Computed values

compound, system, functional, remark, result
the aqueous cleavage of the Si-N bond of SiF2-NH in the ring SiF2NH(SiH2NH) (a cluster model of silicon nitride) by HF2⁻, "3 further explicit waters, etchant at 1 mol/L, associative path", ωB97M-V/C-PCM//B3LYP-D4, this method missed its lab check, "relative Gibbs energy of the pre-reactive complex (25 °C, separated reactants as zero) 31.7 kJ/mol; Gibbs energy change from the separated reactants to the first intermediate (adduct) at 25 °C -5.9 kJ/mol; Gibbs energy ΔG at 25 °C of transition state 2 (2 hydrogen transfers) referenced to infinitely separated reactants -8.8 kJ/mol; Gibbs free energy of the second intermediate (adduct) relative to the separated reactants at 25 °C -55.2 kJ/mol; Gibbs energy of the third reaction intermediate (adduct) minus the summed Gibbs energies of the individual reactants at 25 °C -56.6 kJ/mol; free energy of the third transition state (Si-N bond breaking) with respect to the isolated reactants at 25 °C -56.3 kJ/mol"
neutral Si–N hydrolysis of SiF3-N(SiH3)2 (Si3N4 cluster model) in water, "microsolvated by 2 additional waters, in pure water, associative channel", DLPNO-CCSD(T)/CBS//B3LYP-D4 plus ωB97M-V/SMD solvation, this method missed its lab check, "relative Gibbs energy of the pre-reactive complex (25 °C, separated reactants as zero) 33.2 kJ/mol; relative Gibbs energy of TS1 (Si-O formation, 25 °C, separated reactants taken as zero) 37.1 kJ/mol; Gibbs energy change from the separated reactants to the first intermediate (adduct) at 25 °C 19.0 kJ/mol; ΔG‡(TS2) with respect to the separated reactants for Si–O bond formation at 25 °C 52.0 kJ/mol; Gibbs free energy of the second intermediate (adduct) relative to the separated reactants at 25 °C 43.2 kJ/mol; ΔG‡ for Si-O cleavage with H transfer via TS3 measured from the separated reactants at 25 °C 55.1 kJ/mol"
reaction of the HF2⁻ anion with SiH2(GeH3)–GeH3 (model compound for SiGe) that cleaves the Si–Ge linkage in water, "no added explicit water, 1 mol L⁻¹ etchant, associative reaction path", ωB97M-V/C-PCM//B3LYP-D4, "this method missed its lab check; with so few waters the separated reactants lie too high, so the etchant seems too reactive", "relative Gibbs energy of the pre-reactive complex (25 °C, separated reactants as zero) 27.0 kJ/mol; relative Gibbs energy of TS1 (Si-F formation, 25 °C, separated reactants taken as zero) 60.5 kJ/mol; Gibbs energy change from the separated reactants to the first intermediate (adduct) at 25 °C 52.4 kJ/mol; Gibbs energy at 25 °C of the second transition state, where the silicon–germanium bond breaks, referenced to infinitely separated reactants 59.8 kJ/mol; Gibbs energy of the 2nd intermediate with respect to the infinitely separated reactants at 25 °C (bond ruptured, new group attached to the centre) 49.9 kJ/mol; G_rel of the 3rd TS (H transfer, T = 25 °C, zero at separated reactants) 54.9 kJ/mol"
reaction of the H2F3⁻ anion with Si(OH)2F–OSi(OH)3 (model compound for SiO2) that cleaves the Si–O linkage in water, "3 additional explicit water molecules, 1 M etchant, associative mechanism", r2SCAN-D4/SMD//B3LYP-D4, this method missed its lab check, "relative Gibbs energy of the pre-reactive complex (25 °C, separated reactants as zero) -20.7 kJ/mol"
the aqueous oxidation of the Si-Si bond of SiH(SiH3)(OH)-SiH3 (a cluster model of silicon) by ClO⁻, "3 further explicit waters, etchant at 1 mol/L, one-step oxidation", LC-ωPBE-D3(BJ)/SMD//B3LYP-D4, this method missed its lab check, "relative Gibbs energy of the pre-reactive complex (25 °C, separated reactants as zero) 15.3 kJ/mol; Gibbs energy of the transition state relative to the separated reactants (2 Si-O bonds form, Si-Si breaks and O-Cl breaks, 25 °C) 45.3 kJ/mol; relative free energy of the product complex (PC) at 25 °C, with the sum of the isolated reactants set to zero -476.2 kJ/mol"
Si–C bond cleavage by aqueous HF2⁻ in the low-k organosilicate cluster model Si(OH)3-CH3, "1 further explicit water, etchant at 1 mol/L, associative path", r2SCAN-D4/SMD//B3LYP-D4, "this method missed its lab check; with so few waters the separated reactants lie too high, so the etchant seems too reactive", "relative Gibbs energy of the pre-reactive complex (25 °C, separated reactants as zero) -0.2 kJ/mol; relative Gibbs energy of TS1 (Si-F formation, 25 °C, separated reactants taken as zero) 56.0 kJ/mol; Gibbs free energy of the intermediate (adduct) relative to the separated reactants at 25 °C 38.4 kJ/mol; ΔG(isolated reactants → transition state 2) for Si–C cleavage accompanied by H transfer at 25 °C 135.0 kJ/mol; relative free energy of the product complex (PC) at 25 °C, with the sum of the isolated reactants set to zero -92.4 kJ/mol"
aqueous cleavage of the Si-N bond of SiCl(OH)2-NHSiH3 (a cluster model of nitride with leftover Cl) by H2F3⁻, "3 additional explicit water molecules, 1 M etchant, associative mechanism", LC-ωPBE-D3(BJ)/SMD//B3LYP-D4, this method missed its lab check, "relative Gibbs energy of the pre-reactive complex (25 °C, separated reactants as zero) 12.9 kJ/mol; free energy of TS1 (Si–F formation with H transfer) relative to the isolated reactants at 25 °C 41.0 kJ/mol; Gibbs energy change from the separated reactants to the first intermediate (adduct) at 25 °C 9.7 kJ/mol; Gibbs energy ΔG of transition state 2 (transfer of hydrogen) relative to the infinitely separated reactants at 25 °C 22.0 kJ/mol; Gibbs free energy of the second intermediate (adduct) relative to the separated reactants at 25 °C -8.3 kJ/mol; free energy of the third transition state (Si-N bond breaking) with respect to the isolated reactants at 25 °C 5.2 kJ/mol"
the aqueous cleavage of the Si-O bond of Si(OH)3-OB(OH)2 (a cluster model of borosilicate glass) by HF with H3PO4, "3 further explicit waters, etchant at 1 mol/L, its parts already together, associative path", ωB97M-V/SMD//B3LYP-D4, this method missed its lab check, "relative Gibbs energy of the pre-reactive complex (25 °C, separated reactants as zero) 21.1 kJ/mol; Gibbs free energy of the first transition state (Si-F bond formation and 2 H transfers) relative to the separated reactants at 25 °C 63.9 kJ/mol; Gibbs energy change from the separated reactants to the first intermediate (adduct) at 25 °C 18.7 kJ/mol; Gibbs energy ΔG of transition state 2 (transfer of hydrogen) relative to the infinitely separated reactants at 25 °C 32.4 kJ/mol; Gibbs free energy of the second intermediate (adduct) relative to the separated reactants at 25 °C 20.6 kJ/mol; Gibbs energy of the third reaction intermediate (adduct) minus the summed Gibbs energies of the individual reactants at 25 °C 19.9 kJ/mol"
scission by aqueous HF2⁻ of the Zr–N bond in a ZrF3-NH2 cluster modeling the oxidized surface of zirconium nitride, "3 additional explicit waters, etchant concentration 1 mol/L, via initial coordination of the entering group to the metal", LC-ωPBE-D3(BJ)/SMD//B3LYP-D4, this method missed its lab check; includes the metal's uptake of water; the metal may hold too few waters, "relative Gibbs energy of the pre-reactive complex (25 °C, separated reactants as zero) -138.1 kJ/mol; free energy of TS1 (Zr–F formation with H transfer) relative to the isolated reactants at 25 °C -109.6 kJ/mol; G(first intermediate) − G(separated reactants) at 25 °C (intermediate with the bond intact and a new non-water group on the metal) -172.0 kJ/mol; ΔG‡(TS2) with respect to the separated reactants for Zr–F bond formation at 25 °C -146.5 kJ/mol; G(INT2) − G(separated reactants) at 25 °C (bond intact, new non-aqua ligand on the metal) -205.2 kJ/mol; free energy of the third transition state (Zr-N bond breaking) with respect to the isolated reactants at 25 °C -158.0 kJ/mol"
reaction of H3O⁺(aq) with the SiO2 model cluster Si(OSiH3)(OH)2-OSiH3 that hydrolyzes the Si–O bond, "1 further explicit water, etchant at 1 mol/L, associative path", LC-ωPBE-D3(BJ)/SMD//B3LYP-D4, "this method missed its lab check; with so few waters the separated reactants lie too high, so the etchant seems too reactive", "relative Gibbs energy of the pre-reactive complex (25 °C, separated reactants as zero) 26.8 kJ/mol; Gibbs free energy of the intermediate (adduct) relative to the separated reactants at 25 °C 76.7 kJ/mol; ΔG(separated reactants → TS2) for Si–O bond cleavage with transfer of hydrogen at 25 °C 80.3 kJ/mol; relative free energy of the product complex (PC) at 25 °C, with the sum of the isolated reactants set to zero 53.3 kJ/mol"
"aqueous cleavage of the Si-Ge bond of SiH2-Ge on an edge of a ten-atom cage cut from silicon and capped with H, as on a (100) face, with Si elsewhere (a cluster model of SiGe) by HF2⁻", "3 additional explicit water molecules, 1 M etchant, associative mechanism", r2SCAN-D4/SMD//B3LYP-D4, this method missed its lab check, "relative Gibbs energy of the pre-reactive complex (25 °C, separated reactants as zero) 26.9 kJ/mol; relative Gibbs energy of TS1 (Si-F formation, 25 °C, separated reactants taken as zero) 57.6 kJ/mol; Gibbs energy change from the separated reactants to the first intermediate (adduct) at 25 °C 45.2 kJ/mol; Gibbs energy of the 2nd intermediate with respect to the infinitely separated reactants at 25 °C (bond ruptured, new group attached to the centre) 57.5 kJ/mol; G_rel of the 3rd TS (H transfer, T = 25 °C, zero at separated reactants) 56.0 kJ/mol; relative free energy of the product complex (PC) at 25 °C, with the sum of the isolated reactants set to zero -23.1 kJ/mol"
NH4⁺-assisted cleavage by F⁻ of the Ge–Si bond in a Ge(OH)3-SiH3 cluster representing SiGe in water, "3 additional explicit water molecules, 1 M preassociated etchant, associative pathway", PBE0-D3(BJ)/SMD//B3LYP-D4, this method missed its lab check, "relative Gibbs energy of the pre-reactive complex (25 °C, separated reactants as zero) 11.5 kJ/mol; relative Gibbs energy of TS1 (Ge-F formation, 25 °C, separated reactants taken as zero) 29.9 kJ/mol; Gibbs free energy of the intermediate (adduct) relative to the separated reactants at 25 °C 25.7 kJ/mol; ΔG(separated reactants → TS2) for Ge–Si bond cleavage with transfer of hydrogen at 25 °C 147.3 kJ/mol; relative free energy of the product complex (PC) at 25 °C, with the sum of the isolated reactants set to zero 13.2 kJ/mol"